Simulation summary

With r²SCAN-L, we obtain for ordered Hf0.5Ti0.5NiGe2 (P4mm) (at 10 GPa) a V/N of 14 A^3/atom.

With GGA-PBEsol, we obtain for CaLaNi (I4mm) a K_0 of 35 GPa.

Calculations on Pt2Te (P63/mmc) with SOGGA yield a V/N of 19 A^3/atom.

Calculations on CsCl-type ruthenium monosilicide with rSCAN yield a DOS within ~0.2 eV of E_F of 0.124 states/eV per atom.

With WC, we obtain for HfZrRu2Sn2 (P-4m2) (remark: doubtful: it includes the strain energy of another functional's geometry) a heat of formation of -0.3 eV per atom.

Calculations on K2ScH5 (P4/mmm) with SevenNet-0 (machine-learned potential) yield a V/N of 19 A^3/atom.

With GGA-PBEsol, we obtain for YGaGe2 (P4/mmm) a V/N of 19 A^3/atom.

With BEEF-vdW, we obtain for Ti3N4 (R-3m) a computed band gap E_g of 0.0 eV. In experiments on Ti3N4 (phase not stated), the optical gap is 0.93 eV.